When the reaction Ga(C2H5)2* → GaC2H5* + H* + C2H4(g) (β-hydride elimination; the group's β H atom goes to a surface In atom that is bonded to its site) at two bonded surface atoms (In-H and As-Ga(C2H5)2) on otherwise clean InAs(110) (1.57 nm² cell) is calculated with r2SCAN+rVV10, the H-In bond length of the newly formed bond in the product is 1.73 Å.
When a Ta-on-Ga substitution (TaGa) in zinc blende GaP (F-43m) (most stable geometry for each charge state) is calculated with DD-r2SCAN (remark: not checked against measurements), the relaxation volume at charge +1, Fermi level at the top of the valence band is 8.5 Å3, the charge-state +1 relaxation volume, Fermi level pinned to the conduction band edge is 5.7 Å3, the (dE_f/dε_∥)_min over orientations, (001) biaxial strain, tension positive, q = +1, E_F = E_VBM is -68 meV/%, the max. slope of formation energy vs. (001) biaxial tensile strain across orientational variants of the defect, q = +1, E_F = VBM is -29 meV/%, the lowest slope of formation energy vs. tensile strain among defect orientations, uniaxial stress along [110], charge +1, Fermi level at the valence band maximum is -34 meV/% and the max ∂E_form/∂ε for [110] uniaxial stress, tension positive, maximum taken over orientations, charge state q = +1, ε_F = VBM is -14 meV/%.
When an O atom (bonded to 1 In and 2 Ga; 3.55 Å from the defect) at an O vacancy holding one H (charge +1; as H on metal; the missing O was bonded to 1 Ga and 3 Zn; nearest metals Zn at 1.8 Å, Zn at 1.8 Å, Zn at 2.7 Å, Zn at 2.9 Å and Ga at 2.9 Å) in amorphous In-Ga-Zn oxide (In:Ga:Zn = 1:3:6) is calculated with DFT-r2SCAN (remark: not checked against measurements; a learned potential made the glass; includes a lasting rearrangement of the glass; without the cell's charged background, about 0.2 eV higher per unit of positive charge; with the core hole its sign may differ), the O 1s BE shift (initial state only) vs. mean O BE of the defect-free film is -0.04 eV and the change in the atom's initial-state O 1s binding energy on introducing the defect is 0.07 eV.
We ran ωB97M-V//r2SCAN+rVV10 on the reaction N-Si(SiCl3)Cl2* + N2H4 → N-Si(SiCl3)Cl(NHNH2)* + HCl (co-reactant's ligand exchange; following N-H* + Si2Cl6 → N-Si(SiCl3)Cl2* + HCl; the grafted Si is bonded to one NH of the surface; SiCl3 = trichlorosilyl) on β-Si3N4(0001) substrate with reactive-site densities of 6.0 NH2/nm² and 6.0 NH/nm² (in-plane supercell area 1.50 nm²) (remark: not checked against measurements) and found that its reactant adsorption energy (negative if bound) is -0.76 eV, its E_rxn (separated products vs. separated reactants) is 0.31 eV, its best-site reaction energy including product desorption, from separated reactants to separated products (best of the sites found) is 0.12 eV, its E_rxn with the gaseous product still adsorbed, relative to the separated reactants is -0.59 eV and its E_des of the gaseous product is 0.90 eV.